DFT results

DFT (PBE) run on scandium orthotantalate (space group Cmc2_1), +0.8% biaxial strain in the (100) plane finished: unit-cell parameter a = 3.732 Å, b-axis length = 16.02 Å, c = 5.300 Å, crystallographic density Dx = 6.077 g/cc, ⟨dNN⟩ = 1.972 Å, minimum distance from O to its nearest neighbors = 1.849 Å
PET-MAD-S 1.6 (machine-learned potential) run on TaNb2CN2 (space group P-6m2), +3% biaxial strain in the (0001) plane finished: mean atomic volume = 11.7 Å³ per atom